| Compound | Symmetry | System | Theory | Result | expt. |
|---|---|---|---|---|---|
| NiRuAl2 | Fm-3m | - | r2SCAN meta-GGA | ε_2^inter(0.5 eV) 44; ε_2^inter(0.75 eV) 32; ε_2^inter(1 eV) 25; ε_2^inter(1.25 eV) 21; ε_2^inter(1.5 eV) 19; ε_2^inter(2 eV) 15 | - |
| Sc6Co2Sn | Immm | - | r2SCAN meta-GGA | V/N 20.2 Å³ per atom | - |
| Zr(PO4)F | C2/c | - | r2SCAN meta-GGA | stiffness coefficient c44 16.2 GPa; stiffness coefficient c55 103 GPa; stiffness coefficient c66 49.7 GPa; stiffness coefficient c15 -81.1 GPa; stiffness coefficient c25 -3.9 GPa; stiffness coefficient c35 1.1 GPa | - |
| RbHg3Cl7 | C2/m | - | r2SCAN+rVV10 shifted to the HSE06 gap | refractive index at 589 nm for light polarized at 42° to a 1.82; b-axis refractive index at 589 nm 1.95; refractive index at 589 nm at 36° to the c axis 2.14 | - |
| Sr2IrPtSn4 | Amm2 | - | r2SCAN meta-GGA | CIE L* 72; a* 0.00; b* value 1; CIELAB chroma C* 1 | - |
| Sr2P2S6 | P21/c | - | r2SCAN meta-GGA | stiffness coefficient c44 24.7 GPa; stiffness coefficient c55 21.9 GPa; stiffness coefficient c66 17.3 GPa; stiffness coefficient c15 -2.1 GPa; stiffness coefficient c25 -0.2 GPa; stiffness coefficient c35 -0.8 GPa | - |
| CrTa2S6 | C2/m | - | r2SCAN+rVV10 | atomization energy per atom with SOC 5.23 eV per atom | - |
| Sr3Pt8Au | R3m | - | r2SCAN meta-GGA | modulus of rigidity 56.0 GPa; tensile modulus 148 GPa; Poisson ratio 0.32; volumetric mass density 14.6 g/cm3; bulk modulus B 141 GPa; universal anisotropy index A^U 0.16 | - |
| Na6PtAs2 | R-3m | - | r2SCAN shifted to the HSE06 gap | computed onset energy in excess of the band gap E_g 0.44 eV; direct-transition absorption onset at α = 10 × 10⁴ cm⁻¹ 1.65 eV; maximum theoretical PV efficiency for a 0.5-micrometer-thick absorber (direct absorption only) 11.1 % | - |
| Sc4NiRu2 | R-3m | - | r2SCAN meta-GGA | volume-normalised absorption cross-section of a small spherical particle in water over 400–700 nm 16 μm²/μm³; volume-normalised absorption cross-section of a small spherical particle in water over 700–1350 nm 5.3 μm²/μm³ | - |
| Ba2SrGe6 | Immm | - | r2SCAN meta-GGA | modulus of rigidity 17.8 GPa; tensile modulus 45.8 GPa; Poisson ratio 0.29; volumetric mass density 4.81 g/cm3; bulk modulus B 34.0 GPa; universal anisotropy index A^U 1.3 | - |
| ordered Ba1.5Sr3.5Ga2 | C2/m | - | r2SCAN meta-GGA | average Bader volume of Ba 38.5 Å³; average Bader volume of Sr 29.5 Å³; average Bader volume of Ga 62.6 Å³ | - |
| ZrCoRuGa | F-43m | - | r2SCAN meta-GGA | formation enthalpy -0.50 eV per atom | - |
| La2Cu3Au | Fmmm | - | r2SCAN meta-GGA | computed band-gap energy 0.00 eV | - |
| KHgF6 | P-1 | - | r2SCAN shifted to the HSE06 gap | computed onset energy in excess of the band gap E_g 0.03 eV; direct-transition absorption onset at α = 10 × 10⁴ cm⁻¹ 2.36 eV; α_dir(589 nm) 0.00 per μm; maximum theoretical PV efficiency for a 0.5-micrometer-thick absorber (direct absorption only) 17.2 % | - |
| TlAg2BiI6 | R3 | - | r2SCAN+rVV10 | energy above the convex hull 48 meV/atom; cohesion energy 2.41 eV per atom; volumetric mass density 6.14 g/cm3; formation enthalpy with spin-orbit coupling -0.363 eV per atom | - |
| Hf8Rh2O | C2/m | - | r2SCAN meta-GGA | free-carrier plasma energy without interband screening 2.79 eV; lowest bare plasma energy over all polarisations 1.79 eV; ħω of the lowest plasmon 15.95 eV; percentage of solar radiation absorbed by an opaque slab 42 %; visible light transmittance of a 10 nm film 22 %; hyperbolic bandwidth 0.00 eV | - |
| KCN | R3m | - | r2SCAN meta-GGA | ratio of bulk modulus to shear modulus 2.93; longitudinal sound velocity 4.00 km s⁻¹; shear wave velocity 1.94 km s⁻¹; average speed of sound 2.18 km s⁻¹; Debye temperature θ_D 242 K; minimum lattice thermal conductivity κ_min 0.61 W/m·K | KCN (NaCl structure, Fm-3m): Debye temperature = 123 K (from elastic constants, from measured elastic constants) |
| HfZrIr2As2 | Pm | - | r2SCAN meta-GGA | computed lowest direct bandgap including spin-orbit interaction 0.07 eV | - |
| Cs2OsOCl5 | I4mm | - | HSE06 hybrid DFT | computed min. direct gap 1.94 eV | - |
| MnGeTeO6 | P312 | - | r2SCAN+U | m_h* (ab plane) 11 m_e; effective hole mass along the crystallographic c axis 18 m_e | - |
| cobalt(III) oxide | Pbca | - | r2SCAN+U | bulk modulus B 279 GPa | - |
| SrPd4GaSn2 | R-3m | Mössbauer hyperfine parameters of 119Sn | r2SCAN meta-GGA | tin isomer shift referenced to SnO2 or CaSnO3 1.76 mm/s; QS(Sn) -0.78 mm/s; EFG V_zz (Sn) 9.38 ×10²¹ V/m²; EFG asymmetry parameter η at the Sn site 0.00 | - |
| VW4Cr | P4/mmm | - | r2SCAN meta-GGA | partial DOS of V 3d states at E_F per eV and V atom 0.38; partial DOS of W 5d states at E_F per eV and W atom 0.29; partial DOS of Cr 3d states at E_F per eV and Cr atom 0.49 | - |